crystal, method, remark, D_0 [eV]
gas-phase dissociation InF3(NHMe2) → InF3 + HNMe2, PBE0-D3(BJ)//ωB97X-D3(BJ), not checked against measurements, 1.63
the gas-phase dissociation HfF4(OH2) → HfF3(OH2) + F, r2SCAN-D4//ωB97X-D3(BJ), not checked against measurements, 6.95
LaCl2I → LaCl2 + I (gas phase), r2SCAN-D4//ωB97X-D3(BJ), "not checked against measurements; includes a large, rough spin-orbit shift", 3.82
gas-phase dissociation Ge(SiMe3)Cl3 → GeCl3 + SiMe3, r2SCAN-D4//ωB97X-D3(BJ), not checked against measurements, 3.18